formula  space group  system  expt.  theory  remark  result
CaZn₃O₄  Amm2, orthorhombic  -  -  GGA-PBEsol  doubtful: it relaxed to a cell whose proportions differ from the given one's by over 8%  theoretical band gap 1.1 eV
YGaN2  P4/mmm  -  -  PET-OMat-S (machine-learned potential)  without LO-TO splitting  highest zone-center phonon frequency 530 cm⁻¹
ordered GaTe₀.₅Se₀.₂₅S₀.₂₅  P3m1, trigonal  -  -  PET-MAD-S 1.6+D3(BJ) (machine-learned potential)  -  volume 26 Å³ per atom
Nd₂MnO₄  Fmmm, orthorhombic  constrained to the Nd₂CoO₄ lattice  -  GGA-PBEsol  -  mean distance to the nearest neighbour 2.053 Å; mean distance from the Mn site to its 4 nearest neighbours 1.854 Å
ordered Ga₀.₅Al₀.₅P  R3m, rhombohedral  -  -  LDA  -  elastic Debye temperature 485.9 K
Ta3NbO10  Pm  -  -  LDA  -  hole mass (harmonic mean over directions) 1.986 m_e
Hf2TiS3Se3  P3m1  -  -  PBE+D3(BJ)  -  volume 22 Å³ per atom
TlFeO₃  R3̄c, rhombohedral  (101̄0) biaxial strain, ε = -3%  -  GGA-PBEsol  -  density of states within about 0.2 eV of the Fermi level 0.471 states/eV per atom; spin polarisation near the Fermi level -48.27 %; largest spin moment on one atom 2.713 μB
cubic aluminum nitride  F4̄3m, cubic  (111) biaxial strain, ε = +1.5%  unstrained AlN (zincblende, F-43m): band gap = 5.34 eV  GLLB-SC  -  theoretical band gap 5.8 eV
HfNBr  -  sheet  -  GGA-PBEsol  without LO-TO splitting  highest zone-center phonon frequency 682 cm⁻¹
BaTiO3  Pm-3m  on the lattice of SrTiO3  unstrained BaTiO3 (Pm-3m): band gap = 3.41 eV (thermal gap from high-temperature equilibrium conductivity (above 600 C), conductivity minimum vs PO2)  GW (G₀W₀@LDA)  -  theoretical smallest direct gap 3.400 eV
HfVO4  I-4m2  started as F222  -  CHGNet 0.3.0 (machine-learned potential)  -  energy relative to the I-4m2 structure 0.00 meV/atom
NaAgSc2Te4  P4/mmm  -  -  AM05  -  lowest optical phonon at the zone centre (negative if imaginary) -53.27 cm⁻¹
CsCl-type ruthenium aluminide  -  +2.4% [110] uniaxial strain  -  PET-MAD-S 1.6 (machine-learned potential)  without LO-TO splitting  highest zone-center phonon frequency 332 cm⁻¹
ZnGeN2  P3m1  -  -  GGA-PBEsol  -  energy relative to the P21/c structure 119.8 meV/atom
Ti8Mo4CN3  P-3m1  -  -  WC  -  theoretical band gap 0.0 eV
CuAu-ordered InGaSb2  P-4m2  +2% uniaxial strain along [110]  -  PET-OMat-S (machine-learned potential)  -  lowest optical phonon at the zone centre (negative if imaginary) 40.45 cm⁻¹
PbSnSSe  Pmm2  -  -  r²SCAN  -  formation energy -0.5 eV per atom
GeSi2O6  C2  -3% biaxial strain in the (001) plane  -  CHGNet 0.3.0 (machine-learned potential)  -  volume 13 Å³ per atom
BaMgBi₂Sb₂  Cm, monoclinic  -  -  PET-OMAD-S (machine-learned potential)  -  formation energy -0.3 eV per atom
cubic silver oxide  Pn3̄m, cubic  -  -  PBE+SOC  -  lowest optical phonon at the zone centre (negative if imaginary) 30.85 cm⁻¹
WMo  Cmmm  -  -  EAM (force field)  -  bulk modulus 292 GPa
MgZnSnSe₄  I4̄, tetragonal  -  -  PET-MAD-S 1.6 (machine-learned potential)  -  volume 27 Å³ per atom
Heusler MnRh₂Ge  -  -  -  r²SCAN  -  volume 14 Å³ per atom
CrMoN₂  P3̄m1, trigonal  -  -  GGA-PBE  doubtful; without LO-TO splitting  highest zone-center phonon frequency 619 cm⁻¹
oxygen-deficient perovskite Ca₂Mn₂O₅  Pbam, orthorhombic  -  -  PBE+U  -  formation energy -2.6 eV per atom
ordered Hf₀.₂₅Zr₀.₇₅Si  Pmmm, orthorhombic  constrained to the HfTi₃Si₄ lattice  -  GGA-PBEsol  -  density of states within about 0.2 eV of the Fermi level 0.371 states/eV per atom
ZrHfO4  I-4m2  -1.5% biaxial strain in the (001) plane  -  GGA-PBEsol  without LO-TO splitting  highest zone-center phonon frequency 673 cm⁻¹
diaspore (HAlO₂)  -  -  -  HSE  -  theoretical band gap 7.4 eV
TaPtSe4  C2/m  at 3 GPa  -  PBE+D3(BJ)  -  longest distance from Ta to its first shell of neighbours 2.581 Å; change in volume -5.984 %
PtNi3GeSi3  Pm  +2% biaxial strain in the (010) plane  -  GGA-PBE  -  lattice constant a 5.449 Å; lattice constant b 3.356 Å; lattice constant c 5.954 Å; density 8.054 g/cm³; mean distance to the nearest neighbour 2.356 Å; shortest distance from Pt to its first shell of neighbours 2.398 Å
ordered ScIn₀.₅Ga₀.₅O₃  P3̄m1, trigonal  -  -  GGA-PBE  -  lowest optical phonon at the zone centre (negative if imaginary) 61.71 cm⁻¹